When the point defect Sc_i in diamond cubic silicon (charge 0, spin 3/2, about Td symmetry, nucleus: Si with 4 Si at 2.32 to 2.35 Å, 4.82 Å from the atom with the most spin, mean of 4 alike) is calculated with DD-PBE0 on HSE06 geometries (remark: the ground state is unsure; sensitive to the k-mesh), the atomic spin population (Voronoi partitioning) is 0.013 electrons.

We ran DD-PBE0 on HSE06 geometries on the point defect Vac_C in 4H-silicon carbide (4H polytype, charge +1, spin 1/2, on the quasi-cubic site of C, about Cs symmetry, nucleus: Si with 3 C at 1.86 to 1.91 Å, 3.04 Å from the atom with the most spin) and found that its atomic spin population (Voronoi partitioning) is 0.131 electrons.

We ran DD-PBE0 on HSE06 geometries on interstitial F next to interstitial H in monoclinic HfO2 [P21/c] (charge +1, spin 1/2, about C1 symmetry, nucleus: Hf with 7 O at 2.04 to 2.24 Å, 4.25 Å from the atom with the most spin) and found that its atomic spin population (Voronoi partitioning) is 0.006 electrons.